DFT results

silicon solute at the Σ5 (310)[001] coincidence-site-lattice symmetric tilt boundary in bcc molybdenum (areal solute density 1/0.78 nm⁻²) was studied in PBEsol (remark: only its sign in r2SCAN was checked against measurements), where its Rice-Wang change in the work of separation per solute atom (negative if embrittling) (solute left where the cleavage finds it) equals -0.98 eV. Cl replacing W at the coincidence heterointerface of the tetragonal polymorph of WSi2, (110) face, and the Ti-terminated (111) face of TiN (areal solute density 1/0.71 nm⁻², commensurate 4:9 surface cells, θ = 0.2°, ε(TiN) = 1.2%, 0.4%) was studied in RPBE (remark: the same calculation in r2SCAN missed its lab check; an idealized interface, with no sites tried inside the TiN; the conductor would break within itself first), where its Rice-Wang change in the work of separation per solute atom (negative if embrittling) (solute on the TiN fracture surface) equals -5.08 eV. Within r²SCAN, Cl substituting for Al at the metastable form of the coincidence interface of NiAl(110) with N-terminated wurtzite AlN(000-1) (areal solute density 1/0.93 nm⁻², commensurate 8:11 surface cells, θ = 12.4°, ε(AlN) = 3.7%, -2.7%) (remark: this method missed its lab check; an idealized interface, with no sites tried inside the AlN; the clean interface may be only metastable; the conductor would break within itself first; the fracture surfaces are metastable) is found to have a Rice-Wang change in the work of separation per solute atom (negative if embrittling) (solute on the NiAl fracture surface) of -2.86 eV and a change in the work of separation per area (solute on the NiAl fracture surface) of -0.49 J/m². Within RPBE, the Zn-doped (11-21)[1-100] symmetric tilt GB in hcp Ru (areal solute density 1/0.84 nm⁻²) (remark: only its sign in r2SCAN was checked against measurements) is found to have a Rice-Wang change in the work of separation per solute atom (negative if embrittling) (solute at its most stable site on either fracture surface) of -1.24 eV. Within RPBE, interstitial C at the coincidence interface of Si-terminated CoSi2(111) with N-terminated wurtzite AlN(000-1) (areal solute density 1/1.10 nm⁻², commensurate 9:13 surface cells, θ = 13.9°, ε(AlN) = 0.7%, 0.7%) (remark: the same calculation in r2SCAN missed its lab check; an idealized interface, with no sites tried inside the AlN; the conductor would break within itself first; includes a transfer of charge that parted faces wouldn't have) is found to have a Rice-Wang change in the work of separation per solute atom (negative if embrittling) (solute on the AlN fracture surface) of -2.22 eV. C at the Ru(0001)/TiN(111) coincidence interface with N-terminated TiN (areal solute density 1/1.01 nm⁻², commensurate 16:13 surface cells, θ = 13.9°, ε(TiN) = 0.3%, 0.3%) was studied in r²SCAN (remark: this method missed its lab check; an idealized interface, with no sites tried inside the TiN), where its Rice-Wang change in the work of separation per solute atom (negative if embrittling) (solute on the Ru fracture surface) equals -1.40 eV and its change in the work of separation per area (solute on the Ru fracture surface) equals -0.22 J/m². Within rev-vdW-DF2, Si substituting for Ni at the coincidence interface of NiAl(110) with two sheets of graphene (interfacial area of 1.04 nm² per solute, 9:20 surface-cell matching, rotated 30°, strains of 0.8% and -1.2% applied to the graphene) (remark: the same calculation in r2SCAN missed its lab check; an idealized interface, with no sites tried inside the graphene; a lower, rearranged form isn't counted) is found to have a Rice-Wang change in the work of separation per solute atom (negative if embrittling) (solute on the NiAl fracture surface) of 0.04 eV. Within r²SCAN, H at the Σ13 (320)[001] symmetric tilt grain boundary in fcc Cu (areal solute density 1/0.69 nm⁻²) (remark: only its sign was checked against measurements) is found to have a Rice-Wang change in the work of separation per solute atom (negative if embrittling) (solute left where the cleavage finds it) of -0.35 eV and a change in the work of separation per area (solute left where the cleavage finds it) of -0.08 J/m². Within RPBE, H segregated at the Σ5 (210)[001] symmetric tilt grain boundary in fcc Rh (areal solute density 1/0.81 nm⁻²) (remark: only its sign in r2SCAN was checked against measurements) is found to have a Rice-Wang change in the work of separation per solute atom (negative if embrittling) (solute at its most stable site on either fracture surface) of -0.37 eV. Within r²SCAN, interfacial Ru in the Cu(111)/Al2O3(0001) coincidence interface (alpha polymorph of Al2O3, Al-terminated) (areal solute density 1/0.72 nm⁻², commensurate 13:4 surface cells, θ = 13.9°, ε(Al2O3) = -4.2%, -4.2%) (remark: this method missed its lab check; an idealized interface, with no sites tried inside the Al2O3; the cell's two interfaces act on each other across the thin layer; the fracture surfaces are metastable) is found to have a Rice-Wang change in the work of separation per solute atom (negative if embrittling) (solute on the Cu fracture surface) of -0.03 eV and a change in the work of separation per area (solute on the Cu fracture surface) of -0.01 J/m². Within PBEsol, C dopant at the coincident-lattice interphase boundary between Ir(111) and body-centred cubic Ta(110) (0.77 nm² of interface per solute atom, supercell with 6:5 surface cells, rotation angle 19.5°, in-plane strains in Ta of 0.8% and -1.3%) (remark: the same calculation in r2SCAN missed its lab check; an idealized interface, with no sites tried inside the Ta; the conductor would break within itself first) is found to have a Rice-Wang change in the work of separation per solute atom (negative if embrittling) (solute on the Ir fracture surface) of 0.36 eV. Cl replacing Si at the (114)[1-10] STGB in C11b MoSi2 (areal solute density 1/0.81 nm⁻²) was studied in PBEsol (remark: not checked against measurements; the fracture surfaces are metastable), where its Rice-Wang change in the work of separation per solute atom (negative if embrittling) (solute left where the cleavage finds it) equals -2.25 eV. Al-substituting Ti at the [001] symmetric tilt Σ5 (310) grain boundary in CsCl-type RuAl (areal solute density 1/0.84 nm⁻²) was studied in r²SCAN (remark: not checked against measurements), where its Rice-Wang change in the work of separation per solute atom (negative if embrittling) (solute at its most stable site on either fracture surface) equals -0.04 eV, its change in the work of separation per area (solute at its most stable site on either fracture surface) equals -0.01 J/m² and its free-surface segregation energy from a substitutional site in bulk RuAl (negative if bound) (solute at its most stable site on either fracture surface) equals 0.08 eV. W at the Ru(0001)/Ti(0001) coincidence interface (1.01 nm² of interface per solute atom, supercell with 16:13 surface cells, rotation angle 13.9°, in-plane strains in Ti of 2.2% and 2.2%) was studied in r²SCAN (remark: this method missed its lab check; an idealized interface, with no sites tried inside the Ti; the conductor would break within itself first), where its Rice-Wang change in the work of separation per solute atom (negative if embrittling) (solute on the Ti fracture surface) equals 3.03 eV and its change in the work of separation per area (solute on the Ti fracture surface) equals 0.48 J/m². Within r²SCAN, Si at the Σ9 (114)[1-10] symmetric tilt grain boundary in bcc W (one solute atom per 0.85 nm²) (remark: only its sign was checked against measurements) is found to have a Rice-Wang change in the work of separation per solute atom (negative if embrittling) (solute at its most stable site on either fracture surface) of -1.15 eV and a change in the work of separation per area (solute at its most stable site on either fracture surface) of -0.22 J/m². Al-substituting P at the [001] symmetric tilt Σ5 (310) grain boundary in CsCl-type NiAl (areal solute density 1/0.78 nm⁻²) was studied in RPBE (remark: not checked against measurements), where its Rice-Wang change in the work of separation per solute atom (negative if embrittling) (solute at its most stable site on either fracture surface) equals -0.65 eV. Within RPBE, Ti at the coincidence interface of Rh(111) with Si-terminated 3C-SiC(111) (one solute atom per 0.75 nm², matched at 4:3 surface cells, rotated by 30°, SiC strained by 0.7% and 0.7%) (remark: the same calculation in r2SCAN missed its lab check; an idealized interface, with no sites tried inside the SiC; the conductor would break within itself first) is found to have a Rice-Wang change in the work of separation per solute atom (negative if embrittling) (solute on the Rh fracture surface) of -0.29 eV. Within PBEsol, Al on the Si site at the Si-terminated CoSi2(111)/Si-terminated 3C-SiC(111) coincidence interface (areal solute density 1/1.10 nm⁻², commensurate 9:13 surface cells, θ = 13.9°, ε(SiC) = 1.5%, 1.5%) (remark: the same calculation in r2SCAN missed its lab check; an idealized interface, with no sites tried inside the SiC) is found to have a Rice-Wang change in the work of separation per solute atom (negative if embrittling) (solute on the CoSi2 fracture surface) of 0.25 eV. C segregated to the coincidence interface between Cu(111) and Ti(0001) (0.66 nm² of interface per solute atom, supercell with 4:3 surface cells, rotation angle 30°, in-plane strains in Ti of -0.6% and -0.6%) was studied in r²SCAN (remark: this method missed its lab check; an idealized interface, with no sites tried inside the Ti; a lower, rearranged form isn't counted; the conductor would break within itself first), where its Rice-Wang change in the work of separation per solute atom (negative if embrittling) (solute on the Ti fracture surface) equals -0.76 eV and its change in the work of separation per area (solute on the Ti fracture surface) equals -0.18 J/m². Within r²SCAN, interstitial O at the coincidence interface of Al3Sc(111) with Si-terminated 3C-SiC(111) (areal solute density 1/1.16 nm⁻², commensurate 4:13 surface cells, θ = 13.9°, ε(SiC) = 4.1%, 4.1%) (remark: this method missed its lab check; an idealized interface, with no sites tried inside the SiC; the conductor would break within itself first; includes a transfer of charge that parted faces wouldn't have) is found to have a Rice-Wang change in the work of separation per solute atom (negative if embrittling) (solute on the SiC fracture surface) of 1.06 eV and a change in the work of separation per area (solute on the SiC fracture surface) of 0.15 J/m². S at the coincidence interface of Rh(111) with N-terminated TiN(111) (one solute atom per 1.00 nm², matched at 16:13 surface cells, rotated by 13.9°, TiN strained by -0.4% and -0.4%) was studied in RPBE (remark: the same calculation in r2SCAN missed its lab check; an idealized interface, with no sites tried inside the TiN), where its Rice-Wang change in the work of separation per solute atom (negative if embrittling) (solute on the Rh fracture surface) equals -2.03 eV. Within r²SCAN, chlorine at the coincidence-lattice interface of iridium (111) with the titanium-terminated (111) face of TiN (areal solute density 1/1.02 nm⁻², commensurate 16:13 surface cells, θ = 13.9°, ε(TiN) = 0.8%, 0.8%) (remark: this method missed its lab check; an idealized interface, with no sites tried inside the TiN; the conductor would break within itself first) is found to have a Rice-Wang change in the work of separation per solute atom (negative if embrittling) (solute on the TiN fracture surface) of -6.75 eV and a change in the work of separation per area (solute on the TiN fracture surface) of -1.06 J/m². S substituting for Al at the RuAl(110)/Ti-terminated TiN(111) coincidence interface (areal solute density 1/1.64 nm⁻², commensurate 13:21 surface cells, θ = 11.3°, ε(TiN) = 1.7%, -1.2%) was studied in RPBE (remark: the same calculation in r2SCAN missed its lab check; an idealized interface, with no sites tried inside the TiN; the conductor would break within itself first), where its Rice-Wang change in the work of separation per solute atom (negative if embrittling) (solute on the RuAl fracture surface) equals -0.26 eV. O in an interstitial site at the coincidence boundary between TiSi2(001) (C54 phase) and TiN(111) (Ti-terminated) (solute density one per 1.38 nm², 7:19 coincidence cell, 4.2° rotation, TiN strained by -3.1% and -3.6%, cell setting with a shortest and c longest) was studied in r²SCAN (remark: this method missed its lab check; an idealized interface, with no sites tried inside the TiN; may not be fully relaxed; the host has moments that may be an artifact; the interface was relaxed in a higher electronic state; the conductor would break within itself first), where its Rice-Wang change in the work of separation per solute atom (negative if embrittling) (solute on the TiSi2 fracture surface) equals -0.23 eV and its change in the work of separation per area (solute on the TiSi2 fracture surface) equals -0.03 J/m². Within RPBE, a Mn_Sc substitutional defect at the Σ3 (112)[1-10] symmetric tilt GB in Al3Sc (L1_2) (areal solute density 1/1.64 nm⁻²) (remark: not checked against measurements; the cut leaves faces that lie above the crystal's plain ones) is found to have a Rice-Wang change in the work of separation per solute atom (negative if embrittling) (solute at its most stable site on either fracture surface) of -0.26 eV. Within r²SCAN, interstitial C at the metastable form of the coincidence interface of Al-terminated θ-CuAl2(001) with N-terminated WC-type TaN(0001) (areal solute density 1/1.08 nm⁻², commensurate 3:15 surface cells, θ = 15°, ε(TaN) = 0.1%, -3.7%) (remark: this method missed its lab check; an idealized interface, with no sites tried inside the TaN; the clean interface may be only metastable; a lower structure may exist; the fracture surfaces are metastable; a lower, rearranged form isn't counted; the conductor would break within itself first) is found to have a Rice-Wang change in the work of separation per solute atom (negative if embrittling) (solute on the TaN fracture surface) of 0.14 eV and a change in the work of separation per area (solute on the TaN fracture surface) of 0.02 J/m². Co substituting for Ti at the (011) twin boundary in C54 TiSi2 (one solute atom per 1.13 nm², with a the shortest axis and c the longest) was studied in PBEsol (remark: not checked against measurements), where its Rice-Wang change in the work of separation per solute atom (negative if embrittling) (solute at its most stable site on either fracture surface) equals -1.67 eV. Within RPBE, C segregated at the Σ5 (310)[001] symmetric tilt grain boundary in fcc Ir (areal solute density 1/0.94 nm⁻²) (remark: only its sign in r2SCAN was checked against measurements) is found to have a Rice-Wang change in the work of separation per solute atom (negative if embrittling) (solute at its most stable site on either fracture surface) of -0.92 eV. Within PBEsol, Mg at the coincidence interface of Mo(110) with β-Si3N4(0001) (one solute atom per 1.05 nm², matched at 15:2 surface cells, rotated by 19.5°, Si3N4 strained by 3.6% and 1.5%) (remark: the same calculation in r2SCAN missed its lab check; an idealized interface, with no sites tried inside the Si3N4; the fracture surfaces are metastable) is found to have a Rice-Wang change in the work of separation per solute atom (negative if embrittling) (solute on the Mo fracture surface) of 0.03 eV. Within PBEsol, an interstitial fluorine atom at the commensurate interface between tetragonal MoSi2(110) and the Ta-terminated (0001) surface of WC-type TaN (areal solute density 1/0.71 nm⁻², commensurate 4:9 surface cells, θ = 0.1°, ε(TaN) = 2.8%, 2.5%) (remark: the same calculation in r2SCAN missed its lab check; an idealized interface, with no sites tried inside the TaN; the conductor would break within itself first) is found to have a Rice-Wang change in the work of separation per solute atom (negative if embrittling) (solute on the MoSi2 fracture surface) of -2.38 eV. interstitial N segregated to the (103)[010] STGB of C11b-structured WSi2 (areal solute density 1/1.00 nm⁻²) was studied in r²SCAN (remark: not checked against measurements), where its Rice-Wang change in the work of separation per solute atom (negative if embrittling) (solute left where the cleavage finds it) equals -3.01 eV, its change in the work of separation per area (solute left where the cleavage finds it) equals -0.48 J/m² and its free-surface segregation energy from an interstitial site in bulk WSi2 (negative if bound) (solute left where the cleavage finds it) equals -4.52 eV. Co segregant at the O-terminated Mo(110)/SiO2(0001) coincidence interface (SiO2 as α-quartz) (areal solute density 1/1.19 nm⁻², commensurate 17:6 surface cells, θ = 4.7°, ε(SiO2) = -0.9%, -4.3%) was studied in r²SCAN (remark: this method missed its lab check; an idealized interface, with no sites tried inside the SiO2; the partner has distorted; the conductor would break within itself first; the fracture surfaces are metastable; the bare oxygen-rich face may have a lower form), where its Rice-Wang change in the work of separation per solute atom (negative if embrittling) (solute on the Mo fracture surface) equals -1.10 eV and its change in the work of separation per area (solute on the Mo fracture surface) equals -0.15 J/m².